Calculated properties

HfZr2Pd (space group P4/mmm) by DFT (r2SCAN) => E$_{form}$ -0.36 eV per atom
Y$_3$Ru$_2$In (space group P4/mmm, tetragonal), (110) plane strained biaxially by -1% by DFT (PBEsol) => lowest optical phonon frequency at Γ (imaginary shown as negative) 63.95 1/cm
Ba$_2$GeO$_4$ (barium orthogermanate) (space group Ama2, orthorhombic) by r²SCAN+D3(BJ)-ATM => lowest optical phonon frequency at Γ (imaginary shown as negative) 55.22 1/cm, mean electronic dielectric constant ε$_∞$ 3.357, long-wavelength index of refraction (isotropic average) 1.832; vs expt.: Ba2GeO4 (orthorhombic, Pnma): refractive index 1.83 (at 589 nm, least principal value)
PdNi2Ga (space group P4/mmm), -1.6% biaxial strain in the (110) plane by HSEsol => near-Fermi-level density of states (DOS, window half-width ≈ 0.2 eV) 0.227 states/eV per atom, spin polarization around the Fermi energy -13.78 %, maximum site-projected spin moment 0.674 μB, strain energy E$_s$ 2.168 meV per atom, mean biaxial stress (tension positive) -5.269 GPa